Simulation summary

PbTe(11-20) slab (space group P63/mmc, No. 194), 6.7 Å film / PBEsol / surface energy γ: 0.46 J m-2
In5GaAl2N4P4 (space group Pm, No. 6) / PET-OMAD-S (machine-learned potential) / ΔHf: -0.21 eV atom⁻¹
Hf2Ni12Si7 (space group P-3), Ge substituting for Si (6-fold site), 1 in 14 / PBEsol / density of states within about 0.4 eV of the Fermi energy: 0.503 states/eV per atom
Cd2B2O5 (space group No. 2), Zn incorporated on the B sublattice (site 1 of 2), 1 in every 8 substituted / HSE06 / calculated widest band gap in the vicinity of the Fermi level: 2.443 eV / calculated energy gap between occupied and unoccupied states: 1.230 eV / net magnetic moment of the simulation cell (spin only): 1 μB / largest single-site spin moment (m_max): 0.347 μB
Pd4Cu5(110) slab (space group I4/mmm, No. 139), 22.6 Å film / r2SCAN / density of states within about 0.2 eV of the Fermi energy: 0.484 states/eV per atom
MgHfAs2 (space group R3m, No. 160) / r2SCAN / a-axis lattice constant: 3.844 Å / cell parameter along the c axis: 19.58 Å / D_calc: 7.010 g/cm3 / mean nearest-neighbour distance: 2.725 Å / closest atom–atom distance: 2.708 Å
CrFCl2 (space group Immm), Br substituting for Cl, 1 in 16 / r2SCAN / net magnetic moment of the simulation cell (spin only): 0.000 μB / largest single-site spin moment (m_max): 2.530 μB
NiSiP2 (space group P-4m2), neutral Si vacancy, 32-atom cell / r²SCAN+rVV10 / density of states within about 0.4 eV of the Fermi energy: 0.411 states/eV per atom
Cs2MgSn (space group Cmcm) / PBEsol / shear modulus (VRH average): 5.39 GPa / VRH Young's modulus: 13.98 GPa / highest Γ-point phonon frequency of the simulation cell: 296.4 cm^-1 / VRH Poisson's ratio: 0.298 / polycrystalline longitudinal sound velocity: 2.239 km/s / transverse wave speed cT in a polycrystalline solid: 1.202 km/s
Sc3AsTe3 (space group P21/m), neutral As vacancy, 28-atom cell, from the pure elements / vdW-DF2 (remark: doubtful: it includes the strain energy of another functional's geometry) / formation energy: 3.65 eV
Ti3Cu3O (space group Fd-3m), In substituting for Cu (12-fold site), 1 in 12 / r2SCAN (remark: doubtful: the average over energy may be far from the value at the Fermi level itself, and can even change the other way) / density of states within about 0.4 eV of the Fermi energy: 0.842 states/eV per atom
rock-salt MgSe (space group Fm-3m), Bi substituting for Se, 1 in 27 / PBEsol / substitution energy E_sub: 3.77 eV
BaPdAgZn(11-20) slab (space group R3m, No. 160), 6.7 Å film / r2SCAN / surface energy γ: 0.74 J m-2
TiTa2Ru4Al(110) slab (space group P4/mmm, No. 123), 6.6 Å film / PBEsol / density of states within about 0.2 eV of the Fermi energy: 0.707 states/eV per atom
Mo2N3(010) slab (space group Cm, No. 8), 12.8 Å film / r2SCAN / mean nearest-neighbour distance: 2.002 Å / distance between the top and bottom atomic planes of the slab: 11.44 Å / closest atom–atom distance: 1.887 Å
clinopyroxene NaInGe2O6, neutral vacant O site (VO) (2-fold site), 40-atom cell / HISS / calculated widest band gap in the vicinity of the Fermi level: 4.829 eV / calculated energy gap between occupied and unoccupied states: 4.829 eV
Sc2In2S (space group R-3m), (11-20) surface, 7.0 Å film / LDA / work function φ: 3.58 eV
NaBi3O4Br2 (space group Amm2) / rev-vdW-DF2 / calculated widest band gap in the vicinity of the Fermi level: 2.225 eV / calculated energy gap between occupied and unoccupied states: 2.225 eV
CoRuAg3Cu3 (space group P2/m, No. 10) / vdW-DF2 / density of states within about 0.4 eV of the Fermi energy: 0.675 states/eV per atom / spin polarization near the Fermi level: -29.56 % / largest single-site spin moment (m_max): 1.456 μB
MnBiO4 (space group Cmmm, No. 65) / r²SCAN+rVV10 / magnetic moment per atom: 0.58 μB/atom
BaRh2GaAs (space group I4mm, No. 107), substitutional Pb on the As site (PbAs), 1 in 5 / HSE06 / density of states within about 0.4 eV of the Fermi energy: 0.249 states/eV per atom
RbNaMg2Bi2 (space group P4mm, No. 99) / SCAN / calculated band gap: 0.27 eV
Ca6Mg2N (space group Fm-3m), (111) surface, 17.7 Å film / PBEsol / surface energy γ: 0.59 J m-2
FePtNi2 (space group I4/mmm, No. 139), neutral antisite Pt on the Ni sublattice (PtNi) (site 2 of 2), 48-atom cell / r2SCAN / density of states within about 0.4 eV of the Fermi energy: 0.599 states/eV per atom / spin polarization near the Fermi level: -61.12 % / net magnetic moment of the simulation cell (spin only): 61.52 μB / largest single-site spin moment (m_max): 3.359 μB